Simulation summary

DFT-PBE gives rhombohedral Mg₂HfZrO₆ in R3 a volume of 11.8 Å³ per atom.

DFT-PBEsol predicts that tetragonal TiTa₂Ru₃ in P4/mmm has a volume of 15.0 Å³ per atom.